| compound | symmetry | functional | remark | result | expt. |
|---|---|---|---|---|---|
| rhombohedral Sr6CdZr(BO3)6 | R-3, rhombohedral | r2SCAN | - | electronic contribution to the dielectric constant from r2SCAN 3.14 | - |
| Au7ZnAl2 | I4/mmm | RPBE | −0.20 eV on another face | RPBE adsorption energy of CO -0.42 eV | - |
| Rh2O3(II)-type Fe2O3 | Pbcn, orthorhombic | r²SCAN+U | - | E_f -1.65 eV/atom | Fe2O3 (R-3c): formation enthalpy -822.16 kJ/mol (298 K) |
| calcite-type ScBO3 | R-3c | r²SCAN+rVV10 | - | E_f -3.32 eV/atom | - |